Calculated properties

formula & space group & case & theory & remark & result \\
\hline
isolated neutral Cu–Hg diatomic system & - & lowest potential curve found, separated-atom asymptote set to zero & scalar-relativistic MP2 & not checked against measurements & interaction energy at a separation of 2.4 Å -0.296 eV \\
(001)-oriented SrRuO$_3$/P4mm-PbTiO$_3$/SrRuO$_3$ heterostructure with SrO-terminated electrodes under short-circuit boundary conditions & - & 13 cation planes thick, ending in TiO2, cubic perovskite SrRuO3 strained to fit the film, abrupt single-domain model, polarity named as it started, planes counted from the interface that the polarization points away from & r²SCAN+rVV10 & not checked against measurements; the film lost most of its polarization as it relaxed & layer-projected DOS at the Fermi energy, cation layer 1 0.011 per eV per cation; layer-projected DOS at the Fermi energy, cation layer 2 0.0015 per eV per cation; layer-projected DOS at the Fermi energy, cation layer 3 0.00016 per eV per cation; layer-projected DOS at the Fermi energy, cation layer 4 4e-05 per eV per cation; layer-projected DOS at the Fermi energy, cation layer 5 1.6e-05 per eV per cation; layer-projected DOS at the Fermi energy, cation layer 6 1e-06 per eV per cation \\
dissociative splitting of O$_2$(ads) to 2 O(ads) over Si-terminated CoSi$_2$ (111) & - & - & harmonic transition-state theory on rev-vdW-DF2 & this method missed its lab check on barriers; it probably has a faster way to split; no saddle, as the path falls straight to the products; a reactant or product has no intact minimum & log10(k$_{rev}$/s⁻¹) at 300 °C, per site at unit coverages -13.4 \\
H-terminated Si$_{0.5}$Ge$_{0.5}$(100)-(2×1) surface with one H per dimer atom & - & etch step (*Ge)2(*SiH)GeH + I(g) → (*Ge)2(*SiH)Ge• + HI(g) (I• taking H), 1.22 nm² surface cell & RPBE//r²SCAN+rVV10 & not checked against measurements; one random arrangement of the alloy; without the halogen atom's spin-orbit coupling & reaction energy ΔE = E(separated products) − E(separated reactants) -0.34 eV \\
isolated neutral Ar–Te diatomic system & - & lowest potential curve found, separated-atom asymptote set to zero & scalar-relativistic LDA & not checked against measurements & interaction energy at a separation of 1.2 Å 77.54 eV; interaction energy at a separation of 1.3 Å 52.36 eV; interaction energy at a separation of 1.4 Å 35.02 eV; interaction energy at a separation of 1.5 Å 23.25 eV; interaction energy at a separation of 1.6 Å 15.35 eV; interaction energy at a separation of 1.8 Å 6.589 eV \\
hexagonal lanthanum sesquioxide & P$\bar{3}$m1, #164 & O-site vacancy complexed with a Ge dopant on a La site, minimum-energy configuration at every charge state & HSE & not checked against measurements & ΔE$_{form}$ at ε$_{vol}$ = -1.5% (hydrostatic), q = -1, E$_F$ at VBM 61 meV; ΔE$_{form}$ at ε$_{vol}$ = +1.5% (hydrostatic), q = -1, E$_F$ at VBM -85 meV; change in defect formation energy at -2% biaxial strain in the (001) plane for charge state -1, with the Fermi level at the VBM -37 meV; change in defect formation energy at +2% biaxial strain in the (001) plane for charge state -1, with the Fermi level at the VBM -276 meV; change in defect formation energy at -1% strain under uniaxial stress along [100] for charge state -1, most favorable orientation, Fermi level at the VBM -42 meV; change in defect formation energy at +1% strain under uniaxial stress along [100] for charge state -1, most favorable orientation, Fermi level at the VBM -48 meV \\
clean Cu(111) surface & - & tetrakis(dimethylamido)hafnium adsorbed on a full inhibitor layer of 1-octanethiol (bound by OctSH → C8H17S* + ½ H2; 6.1 per nm²), 1.48 nm² supercell & rev-vdW-DF2//r²SCAN+rVV10 & not checked against measurements & non-dissociative adsorption energy (negative if bound) -0.45 eV \\
bixbyite diindium trioxide & - & Cr dopant on an In site, charge 0, spin 3/2, on the In site with 6 O at a mean 2.18 Å, about S6 symmetry, nucleus: In with 6 O at 2.13 to 2.24 Å, 3.81 Å from the atom with the most spin, mean of 6 alike & HSE & the isotropic part lacks core polarization & ¹¹⁵In isotropic hyperfine constant 10.5 MHz; b(¹¹⁵In) (A∥ = a + 2b) 0.48 MHz \\